Computed values

compound	symmetry	case	functional	shortest sulfur-ruthenium distance [angstrom]	S off-site displacement [angstrom]
Ru (ruthenium metal)	P6_3/mmc	substitutional Al-S pair (both on Ru sites), cell with 96 lattice sites, actual separation 3.63 Å, nominal site separation 3.79 Å, 2 mutual host neighbours	r2SCAN	2.35	0.52